Q: What does r²SCAN give for Hf3TiO8 in P-1 (at 300 K)?
A: The median phonon MFP for thermal transport is 23 nm, the median group velocity v_g of the heat carriers is 2.9 km/s and the median relaxation time of heat-carrying phonons is 7.1 ps.

Task: estimate the r2SCAN+rVV10 result for monoclinic K2LaBiTe4 in P2/m (remark: without LO-TO splitting).
Answer: highest Γ-point phonon frequency 146 cm-1

Task: estimate the r2SCAN+SOC result for p-type transport in tetragonal BaSr3Ti4O12 in P4/mmm.
Answer: (PF/τ)_max (300 K) 28 ×10¹⁰ W/(m K² s), (PF/τ)_max (600 K) 56 ×10¹⁰ W/(m K² s) and (PF/τ)_max (900 K) 79 ×10¹⁰ W/(m K² s)

Task: estimate the r2SCAN+rVV10 result for hexagonal WMoS4 in P-6m2 (T = 600 K).
Answer: κ-weighted median phonon group velocity for transport along the most conductive direction 2.7 km/s and median τ_ph (heat carriers, highest-κ direction) 27 ps

Task: estimate the r²SCAN result for Mg3Nb2O8 in Cmce (at 300 K).
Answer: κ_L along a 9.8 W/mK, lattice thermal conductivity along the b axis 7.1 W/mK and κ_L along c 9.8 W/mK

Task: estimate the r2SCAN+rVV10 result for rhombohedral Hf3ZrS8 in R-3m.
Answer: minimum Hf–S interatomic distance 2.54 angstrom and minimum Zr–S interatomic distance 2.56 angstrom

Q: What does r2SCAN+U give for monoclinic BaMnGaF7 in C2/c?
A: The rms atomic displacement of barium per Cartesian direction at 0 K is 0.040 angstrom, the rms atomic displacement of manganese per Cartesian direction at 0 K is 0.048 angstrom, the rms atomic displacement of gallium per Cartesian direction at 0 K is 0.039 angstrom and the rms atomic displacement of fluorine per Cartesian direction at 0 K is 0.066 angstrom.

Task: estimate the r²SCAN result for SrAs2O6 in P-31m (remark: without LO-TO splitting).
Answer: highest Γ-point phonon frequency 756 cm-1

Q: What does HSE06 give for cubic Rb2LiDyBr6 in Fm-3m?
A: The high-frequency dielectric constant is 3.05, the refractive index is 1.75, the birefringence magnitude is 0.000, the sub-bandgap reflectance is 0.074 and the electronic dipole polarizability is 30.9 Å³ per formula unit.

Task: estimate the r²SCAN result for hexagonal PrNiIn in P-62m.
Answer: dω/dP of the highest-frequency phonon 4.8 cm-1/GPa, Grueneisen coefficient of the highest-lying vibrational mode 2.16, lowest mode gamma of vibrations at 50 cm-1 or higher 1.3 and modulus of volume elasticity 82 GPa

Q: What does r2SCAN+rVV10 give for monoclinic ZrSeS2 in P21/m?
A: The rms atomic displacement of zirconium per Cartesian direction at 298 K is 0.081 angstrom, the rms atomic displacement of selenium per Cartesian direction at 298 K is 0.083 angstrom and the rms atomic displacement of sulfur per Cartesian direction at 298 K is 0.105 angstrom.

Q: What does HSE06+SOC give for SrCaMgSbP in Cmc21?
A: The undoped a-axis Seebeck coefficient at 900 K is -265 μV/K, the undoped thermopower at 900 K with ∇T along b is -417 μV/K and the intrinsic Seebeck coefficient along the c axis at 900 K is -200 μV/K.

Task: estimate the r²SCAN result for tetragonal AgGa3As2Se2 in P-4m2.
Answer: rms atomic displacement of silver per Cartesian direction at 298 K 0.183 angstrom, rms atomic displacement of gallium per Cartesian direction at 298 K 0.099 angstrom, rms atomic displacement of arsenic per Cartesian direction at 298 K 0.090 angstrom and rms atomic displacement of selenium per Cartesian direction at 298 K 0.114 angstrom

Task: estimate the r²SCAN result for rhombohedral Zn3Al2Se6 in R3 (remark: signs depend on the cell's orientation).
Answer: r33^el -1.66 pm/V, r51^el 0.84 pm/V, r13^el 0.86 pm/V, r11^el 0.32 pm/V, r41^el 0.00 pm/V and r22^el 0.01 pm/V

Task: estimate the r²SCAN result for L21 MgNi2Sn.
Answer: ħω_ph at 50% of cumulative ρ(77 K) 12 meV

Task: estimate the r2SCAN+rVV10 result for La3AlVSe7 in P63 (at 600 K).
Answer: κ_L along a 0.68 W/mK, lattice thermal conductivity along the b axis 0.68 W/mK and κ_L along c 1.0 W/mK

Task: estimate the r2SCAN+rVV10 result for Ga2TeSe4 in I4/m.
Answer: rms atomic displacement of gallium per Cartesian direction at 298 K 0.106 angstrom, rms atomic displacement of tellurium per Cartesian direction at 298 K 0.110 angstrom and rms atomic displacement of selenium per Cartesian direction at 298 K 0.104 angstrom

Q: What does r2SCAN+rVV10 give for Ag3VSe2S2 in Cmm2 (at 300 K)?
A: The force from third-order IFCs as % of that from second-order IFCs at classical thermal displacements is 22, the % of heat-carrying phonon scattering from 4ph processes is 42 and the coherences' conductivity κ_C as a percentage of total lattice thermal conductivity is 8.

Task: estimate the r²SCAN result for hexagonal Nd3AgSiS7 in P63.
Answer: rms thermal displacement of S atoms parallel to c at 298 K 0.088 angstrom and square root of the mean-square displacement (MSD) of S along an axis normal to c at 298 K 0.090 angstrom

Task: estimate the HSE06+SOC result for conduction-band electrons in olivine-type calcium thiosilicate.
Answer: Seebeck coefficient at 600 K and a carrier concentration of 1e+18 cm⁻³ -639 μV/K, Seebeck coefficient at 600 K and a carrier concentration of 1e+19 cm⁻³ -440 μV/K, Seebeck coefficient at 600 K and a carrier concentration of 1e+20 cm⁻³ -244 μV/K and Seebeck coefficient at 600 K and a carrier concentration of 1e+21 cm⁻³ -74 μV/K

Q: What does r2SCAN+U give for monoclinic Ag3FeV2O8 in C2/c (T = 300 K)?
A: The phonon frequency below which 50% of the heat is carried for a grain size of 100 nm is 67 cm-1 and the phonon frequency below which 90% of the heat is carried for a grain size of 100 nm is 382 cm-1.

Q: What does r2SCAN+U give for tetragonal TiTa2O6 in P42/mnm (remark: without LO-TO splitting)?
A: The highest Γ-point phonon frequency is 819 cm-1.

Task: estimate the r²SCAN result for BaSiO3 in P212121.
Answer: Fröhlich-model mass m* of valence-band holes 10 m0 and electron Fröhlich mass 0.44 m0

Task: estimate the r2SCAN+rVV10 result for γ′-gallium monoselenide (T = 600 K).
Answer: phonon thermal conductivity 6.8 W/mK, isotopically pure lattice thermal conductivity 6.9 W/mK, lattice contribution to the thermal conductivity with 100 nm grains 4.2 W/mK, phonon thermal diffusivity 4.1 mm²/s, ρc_v 1.66 MJ/(m³ K) and heat-capacity-weighted phonon–phonon linewidth in per cent of frequency 1.7

Q: What does r2SCAN+rVV10 give for rhombohedral Bi2Se2S in R-3m (T = 600 K)?
A: The force from third-order IFCs as % of that from second-order IFCs at classical thermal displacements is 26, the % of heat-carrying phonon scattering from 4ph processes is 13 and the coherences' conductivity κ_C as a percentage of total lattice thermal conductivity is 17.

Q: What does r2SCAN+U+rVV10 give for CdI2-type cobaltous iodide (T = 300 K)?
A: The κ-weighted median phonon group velocity for transport along the most conductive direction is 1.4 km/s and the median τ_ph (heat carriers, highest-κ direction) is 5.8 ps.

Q: What does r²SCAN give for CaSnIrO6 in P-31c (at 300 K)?
A: The median phonon MFP for thermal transport is 34 nm, the median group velocity v_g of the heat carriers is 2.5 km/s and the median relaxation time of heat-carrying phonons is 13 ps.

Task: estimate the r2SCAN+rVV10 result for trigonal Ca(SCN)2·4H2O in P3221.
Answer: rms thermal displacement of Ca atoms parallel to c at 298 K 0.119 angstrom, square root of the mean-square displacement (MSD) of Ca along an axis normal to c at 298 K 0.139 angstrom, rms thermal displacement of C atoms parallel to c at 298 K 0.139 angstrom, square root of the mean-square displacement (MSD) of C along an axis normal to c at 298 K 0.152 angstrom, rms thermal displacement of O atoms parallel to c at 298 K 0.166 angstrom and square root of the mean-square displacement (MSD) of O along an axis normal to c at 298 K 0.155 angstrom

Q: What does r²SCAN give for Sr2RuH6 in Fm-3m?
A: The formation energy per atom is -0.7 eV per atom.

Q: What does r2SCAN+SOC give for conduction-band electrons in monoclinic C8H4O4Sn in C2?
A: The Seebeck coefficient at 600 K and a carrier concentration of 1e+18 cm⁻³ is -710 μV/K, the Seebeck coefficient at 600 K and a carrier concentration of 1e+19 cm⁻³ is -512 μV/K, the Seebeck coefficient at 600 K and a carrier concentration of 1e+20 cm⁻³ is -313 μV/K and the Seebeck coefficient at 600 K and a carrier concentration of 1e+21 cm⁻³ is -118 μV/K.

Q: What does HSE06+SOC give for 3R-ZrCl2 in R3m?
A: The undoped thermopower S at 900 K with relaxation time inversely proportional to the DOS is 422 μV/K.

Q: What does r²SCAN give for monoclinic RhSbAs in P21/c?
A: The frequency of the highest polar LO mode is 282 cm-1.